Task: estimate the HSE12s result for Magnéli phase Ti5O9.
Answer: maximum spin magnetic moment on a single atom 0.658 μ_B

Task: estimate the HSE06 result for the (100) surface plane of tetragonal HfCu4Zn4 [I4/mmm, tetragonal] (8.4 Å thick).
Answer: work function φ 4.43 eV

Q: What does r²SCAN give for a thin (010)-oriented layer of Zr2ZnAl (roughly 8 angstroms thick, using the ordered phase's crystallographic axes)?
A: The work function φ is 3.34 eV.

Task: estimate the r²SCAN result for a substitutional Al impurity at the In site (AlIn) (next to 8 Ag and 4 In) in orthorhombic Ag5In3 [Cmmm, orthorhombic] (1-in-12 replacement).
Answer: unit cell dimension a 8.246 Å, cell parameter along the b axis 8.541 Å, c-axis length 4.319 Å, mean dopant–neighbour distance over the 12 closest atoms 2.952 Å and ΔV_atom/V_atom -1.283 %

Task: estimate the r²SCAN result for the (001) surface plane of orthorhombic LaAu [Pnma, orthorhombic] (8.9 Å thick).
Answer: work function φ 2.75 eV

Task: estimate the PBEsol result for the (11-20) surface plane of trigonal Sr2Ag2PBi [P3m1, trigonal] (4.6 Å thick).
Answer: computed direct gap Eg,dir 0.673 eV

Q: What does HISS give for the (10-10) surface plane of hexagonal Y3CuAl3Si2 [P-62m, hexagonal] (5.9 Å thick) (remark: doubtful)?
A: The work function φ is 3.08 eV.

Task: estimate the PBEsol result for a neutral F vacancy (site 1 of 4) in TlInTiF6 [Cm] (36-atom cell, from the pure elements).
Answer: formation energy 4.79 eV

Task: estimate the PBEsol result for the (001) surface plane of tetragonal Cs2TlVSe4 [I-42m, tetragonal] (11.5 Å thick).
Answer: surface energy σ 0.20 J m-2

Q: What does r²SCAN give for a neutral Fe vacancy in BaFe2C2 [I4/mmm] (25-atom cell, from the pure elements) (remark: doubtful: it includes the strain energy of another functional's geometry)?
A: The formation energy is 1.54 eV.

Task: estimate the PBEsol result for ullmannite-type IrSbSe [P213, cubic] (remark: doubtful: two programs disagree under PBEsol).
Answer: extinction coefficient k at 589 nm 1.596

Q: What does PBEsol give for monoclinic Sc3InN4 [C2/c, monoclinic]?
A: The formation enthalpy is -1.50 eV/atom.